Relaxed structures from a DFT study of these cases:
- the reaction C3H7O* → C3H6O + H* at a full inhibitor layer of isopropanol (bound by iPrOH → C3H7O* + ½ H2; 3.4 per nm²) on bare Cu(111)
- the reaction C3H7O* → C3H7* + O* at a full inhibitor layer of isopropanol (bound by iPrOH → C3H7O* + ½ H2; 3.4 per nm²) on bare Cu(111)

They can include metastable forms and reference structures, such as a clean host or a free molecule. Learned potentials proposed many of the starting structures, and made any amorphous part.

A slab (C12Cu108H29O4), relaxed in r2SCAN+rVV10 with the first 54 atoms held:
153
Lattice="13.0813 0 0 -6.5407 11.3288 0 0 0 25" pbc="T T F"
Cu 2.907 0 6
Cu 7.267 0 6
Cu 11.628 0 6
Cu 0.727 1.259 6
Cu 5.087 1.259 6
Cu 9.448 1.259 6
Cu -1.454 2.518 6
Cu 2.907 2.518 6
Cu 7.267 2.518 6
Cu 0.727 3.776 6
Cu 5.087 3.776 6
Cu 9.448 3.776 6
Cu -1.454 5.035 6
Cu 2.907 5.035 6
Cu 7.267 5.035 6
Cu -3.634 6.294 6
Cu 0.727 6.294 6
Cu 5.087 6.294 6
Cu -1.454 7.553 6
Cu 2.907 7.553 6
Cu 7.267 7.553 6
Cu -3.634 8.811 6
Cu 0.727 8.811 6
Cu 5.087 8.811 6
Cu -5.814 10.07 6
Cu -1.453 10.07 6
Cu 2.907 10.07 6
Cu 1.454 0 8.056
Cu 5.814 0 8.056
Cu 10.174 0 8.056
Cu -0.727 1.259 8.056
Cu 3.634 1.259 8.056
Cu 7.994 1.259 8.056
Cu 1.454 2.518 8.056
Cu 5.814 2.518 8.056
Cu 10.174 2.518 8.056
Cu -0.727 3.776 8.056
Cu 3.634 3.776 8.056
Cu 7.994 3.776 8.056
Cu -2.907 5.035 8.056
Cu 1.454 5.035 8.056
Cu 5.814 5.035 8.056
Cu -0.727 6.294 8.056
Cu 3.634 6.294 8.056
Cu 7.994 6.294 8.056
Cu -2.907 7.553 8.056
Cu 1.454 7.553 8.056
Cu 5.814 7.553 8.056
Cu -5.087 8.811 8.056
Cu -0.727 8.811 8.056
Cu 3.634 8.811 8.056
Cu -2.907 10.07 8.056
Cu 1.454 10.07 8.056
Cu 5.814 10.07 8.056
Cu 8.718 0.005 10.11
Cu 2.176 1.245 10.075
Cu 6.531 1.244 10.079
Cu 10.89 1.243 10.134
Cu -0.019 2.522 10.143
Cu 4.356 2.498 10.078
Cu 8.717 2.509 10.1
Cu 2.176 3.763 10.109
Cu 6.547 3.783 10.11
Cu 10.89 3.759 10.088
Cu 0.009 5.019 10.098
Cu 4.339 5.015 10.104
Cu 8.716 5.026 10.137
Cu -2.197 6.305 10.127
Cu 2.171 6.265 10.101
Cu 6.545 6.285 10.092
Cu 0.004 7.521 10.104
Cu 8.712 7.543 10.095
Cu 4.364 7.557 10.107
Cu -2.184 8.803 10.074
Cu 2.149 8.792 10.093
Cu 6.531 8.802 10.142
Cu -4.389 10.066 10.112
Cu -0.012 10.053 10.073
Cu 4.352 10.059 10.097
Cu -2.171 11.297 10.105
Cu 6.524 11.314 10.094
Cu 11.601 0.006 12.125
Cu 0.767 1.25 12.099
Cu 5.08 1.229 12.137
Cu 2.938 2.462 12.11
Cu 7.21 2.48 12.101
Cu 5.072 3.727 12.125
Cu 9.423 3.79 12.123
Cu -1.457 5.05 12.069
Cu 5.056 6.265 12.091
Cu 2.883 7.557 12.095
Cu 7.247 7.569 12.123
Cu -3.62 8.835 12.086
Cu 2.841 10.037 12.097
Cu -3.609 11.326 12.13
Cu 0.687 11.318 12.114
Cu 9.365 1.169 12.188
Cu -1.397 2.508 12.19
Cu 0.718 3.707 12.186
Cu 2.982 5.005 12.178
Cu 7.196 4.953 12.193
Cu -3.556 6.313 12.19
Cu 0.697 6.333 12.163
Cu -1.451 7.575 12.172
Cu 5.015 8.73 12.194
Cu 0.704 8.818 12.177
Cu -5.735 10.086 12.198
Cu -1.455 10.066 12.189
H -0.735 8.804 13.134
O 10.122 2.491 13.493
O 1.467 5.04 13.487
O 7.983 6.289 13.492
O 5.79 10.053 13.498
H 12.444 1.036 14.794
H 8.054 3.573 14.761
H -2.641 4.757 14.828
H 5.884 7.238 14.805
H -4.926 8.616 14.763
H 3.648 10.957 14.783
C 9.994 2.649 14.911
C 1.515 5.09 14.918
C 7.898 6.481 14.91
H 1.937 7.204 14.933
C 5.673 10.227 14.916
H 0.878 0.157 15.034
H 8.005 1.82 14.97
H 3.376 6.167 14.982
H -3.42 7.72 14.986
H 3.775 9.211 15.019
H 1.441 2.941 15.085
H 3.076 3.618 15.077
H -1.23 3.718 15.07
H 5.99 5.49 15.053
C 12.903 0.188 15.316
C 8.526 2.731 15.278
C 10.801 3.858 15.342
H 0.483 5.231 15.265
C 2.351 6.28 15.349
C 6.44 6.449 15.326
C -4.471 7.766 15.284
C 4.208 10.173 15.305
H 10.424 1.754 15.378
C 2.055 3.773 15.44
H 8.42 5.639 15.383
H 6.195 9.386 15.39
H 12.831 0.357 16.393
H 8.394 2.861 16.355
H 10.736 4.017 16.421
H 2.374 6.366 16.438
H 6.332 6.595 16.403
H -4.523 7.946 16.361
H 4.081 10.308 16.382
H 2.065 3.76 16.533
